Calculated properties

an ordered TiGe1.5Si0.5(11-1) slab [C2] was studied in r2SCAN, where its surface energy equals 1.4 J/m².
Within PBEsol, a Ge3Se5(01-13) slab [P-3m1] is found to have a surface energy of 0.2 J/m².
The (211) surface of B2 FeCo [Pm-3m] was studied in r2SCAN+rVV10, where its surface energy equals 3.2 J/m².
a Ba3Lu4O9(02-27) slab [R3] was studied in r2SCAN, where its surface energy equals 1.1 J/m².
The (001) surface of LiAg3Te2 [P21/c] was studied in r2SCAN, where its surface energy equals 0.3 J/m².
an As3Ge4Ir(012) slab [P1] was studied in r2SCAN+rVV10 (remark: may be polar), where its surface energy equals 1.2 J/m².
Within r2SCAN, a PdY2(321) slab [I4/mcm] (remark: perhaps lowered by a distortion) is found to have a surface energy of 1.1 J/m².
an ordered Mg0.5Zn0.5As2(110) slab [P2221] was studied in r2SCAN, where its surface energy equals 0.6 J/m².
an Al2C3Li3Sc(501) slab [Imm2] was studied in r2SCAN (remark: may be polar), where its surface energy equals 1.5 J/m².
an AlCrSb2(011) slab [Imm2] was studied in r2SCAN+rVV10, where its surface energy equals 0.8 J/m².
Within r2SCAN+rVV10, the (130) surface of NaSbSe2 [C2/c] is found to have a surface energy of 0.4 J/m².
Within r2SCAN, a MgO4W(100) slab [P-43m] (remark: may be polar) is found to have a surface energy of 3.0 J/m².